DFT results

At the DFT (r2SCAN) level, PbPa2O6 (space group I4/mmm, #139) shows a shear modulus of 64 GPa and a Young's modulus of 171 GPa.